Calculated properties

At the r2SCAN level, C4HfMo2V (I4/mmm) shows a formation enthalpy of -0.34 eV/atom.